Simulation summary

anatase hafnium dioxide was studied in DFT-PBEsol, where its lowest zone-centre optic mode frequency (negative when imaginary) equals 116.5 cm^-1, its average lattice thermal conductivity at 300 K equals 17.20 W/m-K, its in-plane (⊥ c) lattice thermal conductivity at 300 K equals 21.20 W/m-K, its c-axis κ_lat at 300 K equals 9.190 W/m-K and its isotopically pure lattice thermal conductivity κ_pure at 300 K, averaged over x, y and z equals 17.27 W/m-K. Experiment gives HfO2 (monoclinic, P21/c) a thermal conductivity of 1.67 W/(m K) (311 K) and a thermal conductivity of 1.14 W/(m K). Experiment gives HfO2 (phase not stated) a thermal conductivity of 1.73 W/(m K) (ceramic).
Within MS1, RuCoAl2 (space group Fm-3m) is found to have an atomic volume of 12.4 Å³ per atom.
IrAl₂ (space group Immm, no. 71) was studied in MACE-MPA-0 (machine-learned potential), where its G_VRH equals 92.63 GPa, its isotropic Young's modulus in the Voigt–Reuss–Hill (VRH) scheme equals 240.0 GPa, its νH equals 0.295, its longitudinal wave velocity of the polycrystalline aggregate equals 5.763 km s⁻¹, its transverse wave speed cT in a polycrystalline solid equals 3.106 km s⁻¹ and its ΘD (elastic) equals 426.4 K.
Sc₃AlN₄ (space group Pm-3m, no. 221) (-0.75% uniaxial deformation along [001]) was studied in DFT-r2SCAN, where its atomic volume equals 10.8 Å³ per atom.
Cs₃AgAuCl₂Br₃ (space group I4mm, no. 107) was studied in DFT-r2SCAN (remark: doubtful: the cell and its end members may not have kept one structure), where its E_mix (ref. Cs₃Ag₂Cl₂Br₃ and Cs₃Au₂Cl₂Br₃, both I4/mmm) equals 0.766 meV per atom.
Within DFT-r2SCAN, Mg₂NF (space group I4₁/amd, no. 141) (at 5 gigapascals) is found to have a lowest zone-centre optic mode frequency (negative when imaginary) of 119.5 cm^-1, an average lattice thermal conductivity at 300 K of 19.39 W/m-K, an in-plane (⊥ c) lattice thermal conductivity at 300 K of 22.16 W/m-K, a c-axis κ_lat at 300 K of 13.86 W/m-K and an isotopically pure lattice thermal conductivity κ_pure at 300 K, averaged over x, y and z of 19.88 W/m-K.
Ti₂Al (space group P6₃/mmc, no. 194) (cell parameters taken from Ti₂Sn) was studied in DFT (LDA), where its density of states within about 0.2 eV of the Fermi energy equals 1.282 states/eV per atom.
Within PET-OMAD-S (machine-learned potential), RhGe₂ (space group I4/mcm, no. 140) is found to have a ΔEf of -0.39 eV per atom.
Within DFT-HSE06, Ti₃Co₂Cu₃ (space group P-62m, no. 189) is found to have an elastic stiffness coefficient c33 of 292.4 GPa, an elastic stiffness coefficient c44 of 69.81 GPa, a νH of 0.282, a longitudinal wave velocity of the polycrystalline aggregate of 6.102 km s⁻¹, a transverse wave speed cT in a polycrystalline solid of 3.361 km s⁻¹ and a ΘD (elastic) of 470.8 K.
Within rVV10, MgSnS₂ (space group P6₃mc, no. 186) is found to have a ΘD (elastic) of 218.3 K.
Within DFT-HSE06, ErGeS (space group P4/nmm, no. 129) is found to have a magnetic moment of 1.00 μB per atom.
Within DFT-PBEsol, TiSi₂C₃ (space group P3m1, no. 156) (at 10 gigapascals) (remark: without LO-TO splitting) is found to have a highest optical phonon frequency at Γ of 868 cm^-1.
ZrTiN₂ (space group P4/mmm, no. 123) was studied in DFT-PBEsol, where its ΔEf equals -1.84 eV per atom.
In₂GaAl₃N₆ (space group P3m1, no. 156) was studied in DFT (LDA), where its calculated E_gap equals 0.79 eV.
La₃As₂O (space group Immm, no. 71) was studied in DFT-HSE06, where its lowest zone-centre optic mode frequency (negative when imaginary) equals -108.2 cm^-1.
Sr₂SCl₂ (space group P-3m1, no. 164) was studied in r2SCAN+D3(BJ) (remark: doubtful: it relaxed to a cell whose proportions differ from the given one's by over 8%), where its ΔEf equals -2.74 eV per atom.
Within DFT-HSE06, LuMoO4I (space group C2/m) is found to have a theoretical density of 5.789 g/cm^3, a mean nearest-neighbour distance of 2.015 Å, a cell length a of 12.88 Å, a b of 5.625 Å, a c of 7.426 Å and a ∠(a, c) of the conventional cell of 99.90 degrees.
Ba₄MgSn (space group P4/mmm, no. 123) was studied in DFT-HSE06, where its calculated E_gap equals 0.00 eV.
Within DFT-PBEsol, CaFe₂Si₂ (space group I4/mmm, no. 139) (-2% uniaxial deformation along [100]) is found to have a lowest zone-centre optic mode frequency (negative when imaginary) of 187.9 cm^-1.
Within r2SCAN+rVV10, Co3PdMn4 (space group Im-3m) (on the lattice of Co3NiMn4) is found to have a calculated E_gap of 0.00 eV.
CaRhSn₃ (space group I4mm, no. 107) was studied in DFT-r2SCAN, where its electrical resistivity at 300 K equals 36.1 uOhm cm.
Within DFT (LDA), Na₄AuIBrCl (space group P2/m, no. 10) is found to have an atomic volume of 24.6 Å³ per atom.
Na2CdSTe (space group P3m1) was studied in DFT-PBEsol, where its calculated min. direct gap equals 1.329 eV.
NbMo₅ (space group P2/m, no. 10) was studied in DFT-HSE06, where its calculated E_gap equals 0.00 eV.
Within r2SCAN+D3(BJ)-ATM, YZrCu2 (space group Fm-3m) is found to have a ΔEf of -0.09 eV per atom.
TlInMo2O8 (space group P-3m1) was studied in DFT-HSE06, where its lowest zone-centre optic mode frequency (negative when imaginary) equals 20.24 cm^-1.
BaCaBeSb2 (space group Cmc21) (at 1 GPa) was studied in DFT-PBEsol, where its lowest zone-centre optic mode frequency (negative when imaginary) equals 54.15 cm^-1.
Within PET-OMat-S (machine-learned potential), V₃W₅ (space group Im-3m, no. 229) (-1.5% isotropic strain within the (110) plane) is found to have an atomic volume of 14.9 Å³ per atom.
Within r2SCAN+D3(BJ), SiP (silicon monophosphide) (space group R3m, no. 160) (+3% uniaxial deformation along [1-100]) is found to have an elastic strain energy of 9.929 meV per atom and a uniaxial stress σ (positive in tension) of 5.225 GPa.
Within PET-OMAD-S (machine-learned potential), Mg₂Pd₃Sn (space group P-3m1, no. 164) is found to have an atomic volume of 16.1 Å³ per atom.
Within rev-vdW-DF2, BN (boron nitride) (space group P6₃/mmc, no. 194) (optimized from the NiAs prototype) is found to have a total-energy difference E − E_P63/mmc of 1767 meV per atom.
Within TPSS, FeCuN (space group P4/nmm, no. 129) (at 12 gigapascals) is found to have a magnetic moment of 0.71 μB per atom.